Simulation summary

Formula; Symmetry; System; Method; Remark; Result
CaAu4Ag2; I4/mmm; (101) surface, 4.3 Å film; r2SCAN; -; "⟨dNN⟩ 2.846 angstrom; film thickness t from the outermost nuclear positions 2.476 angstrom; minimum interatomic distance 2.783 angstrom"
SnSb3Te6; Cm, no. 8; nanosheet, layer count 1; rVV10; -; cleaving energy 0.49 J/m2
Mg3ZnSi4N8; P1, no. 1; O substituting for N (O_{N}) (site 2 of 8), O doping level: 12.5%; LDA; -; "calculated widest band gap in the vicinity of the Fermi level 2.446 eV; calculated HOMO-LUMO gap 0.000 eV"
Cr2O3; -; (010) film, about 8 Å thick; PBEsol; not the ground state; ionization potential (IP) 4.01 eV
Na4BaAs2; R-3m, no. 166; neutral Ba-on-Na antisite defect (Ba_{Na}) (11-fold site), 28-atom supercell; r²SCAN+D3(BJ); doubtful: the moment doesn't fit the electron count, so bands are partly filled on this k-mesh; "calculated widest band gap in the vicinity of the Fermi level 1.026 eV; calculated HOMO-LUMO gap 0.000 eV"
Hf3AlN; Cmcm, no. 63; Si substituting for Al (Si_{Al}), 1/6 substitution; PBEsol; -; substitutional energy -0.99 eV
TiNbMo2N4; P-6m2, no. 187; -; PBEsol; -; lowest zone-center optical phonon frequency (negative if imaginary) 137.9 cm-1
Y5SnSe4; I4/m, no. 87; (100) slab, film thickness 18.3 Å; PBEsol; -; E_surf 0.80 J/m2